PdAu2In3 (Cmmm) by PET-OMAD-S (machine-learned potential) (remark: doubtful: it relaxed to a cell whose proportions differ from the given one's by over 8%) -> G_Hill 20.11 GPa, Hill Young's modulus E_H 55.17 GPa, polycrystalline Poisson's ratio ν (Hill average) 0.372, polycrystalline longitudinal sound velocity 2.938 km/s, speed of sound (shear waves, polycrystal) 1.327 km/s, Debye temperature from elastic wave velocities 162.8 K
A15 Cr3Os by PBE -> mean density of states in a window of roughly ±0.2 eV centred on E_F 1.371 states/eV per atom